Calculated properties

At the r2SCAN level, lead-tin yellow type I (Pb<sub>2</sub>SnO<sub>4</sub>) (space group P4<sub>2</sub>/mbc, #135) shows a high-frequency dielectric constant of 4.91. According to r2SCAN, monoclinic strontium orthogermanate (space group P2<sub>1</sub>/c, #14) has a high-frequency dielectric constant of 3.22, a frequency of the lowest-lying optic mode at the zone centre of 66 cm-1, a highest zone-centre phonon wavenumber with the longitudinal-optical (LO) correction of 841 cm-1 and an average frequency of the IR-active modes of 163 cm-1. At the r²SCANh level, orthorhombic La<sub>3</sub>SbO<sub>7</sub> (space group Cmcm, #63) shows a high-frequency dielectric constant of 3.98, a frequency of the lowest-lying optic mode at the zone centre of 42 cm-1 and a highest zone-centre phonon wavenumber with the longitudinal-optical (LO) correction of 743 cm-1. At the r²SCANh level, tetragonal HgCs<sub>2</sub>SiTe<sub>4</sub> (space group I-42m, #121) shows a high-frequency dielectric constant of 5.65, a frequency of the lowest-lying optic mode at the zone centre of 27 cm-1 and a highest zone-centre phonon wavenumber with the longitudinal-optical (LO) correction of 369 cm-1. At the HSE06 level, tetragonal Cd<sub>2</sub>Ge<sub>7</sub>O<sub>16</sub> (space group P-4b2, #117) shows a high-frequency dielectric constant of 3.35, a frequency of the lowest-lying optic mode at the zone centre of 36 cm-1 and a highest zone-centre phonon wavenumber with the longitudinal-optical (LO) correction of 910 cm-1. According to r²SCANh, tetragonal ZnCdMg<sub>30</sub>O<sub>32</sub> (space group P4/mmm, #123) has a high-frequency dielectric constant of 3.03, a frequency of the lowest-lying optic mode at the zone centre of 142 cm-1 and a highest zone-centre phonon wavenumber with the longitudinal-optical (LO) correction of 724 cm-1. At the r²SCANh level, monoclinic Ca<sub>2</sub>Ge<sub>3</sub>O<sub>8</sub> (space group C2/m, #12) shows a high-frequency dielectric constant of 3.28, a frequency of the lowest-lying optic mode at the zone centre of 135 cm-1 and a highest zone-centre phonon wavenumber with the longitudinal-optical (LO) correction of 763 cm-1. According to HSE06, on the structure from r²SCAN+U, triclinic V<sub>6</sub>Mg<sub>2</sub>Cu<sub>4</sub>O<sub>21</sub> (space group P1, #1) has a high-frequency dielectric constant of 3.79. At the HSEsol level, monoclinic Mo<sub>2</sub>Ba<sub>3</sub>O<sub>9</sub> (space group C2/c, #15) shows a high-frequency dielectric constant of 4.38, a frequency of the lowest-lying optic mode at the zone centre of 39 cm-1 and a highest zone-centre phonon wavenumber with the longitudinal-optical (LO) correction of 912 cm-1. According to HSE06, Rb2TeO3 (space group C2/m) has a high-frequency dielectric constant of 2.53, a frequency of the lowest-lying optic mode at the zone centre of -46 cm-1 and a highest zone-centre phonon wavenumber with the longitudinal-optical (LO) correction of 797 cm-1. According to HSE06, on the structure from r²SCAN+rVV10, rhombohedral GdNa<sub>2</sub>KBr<sub>6</sub> (space group R3, #146) has a high-frequency dielectric constant of 2.83. At the r2SCAN level, orthorhombic lithium orthotitanate (space group Cmcm, #63) shows a high-frequency dielectric constant of 3.10.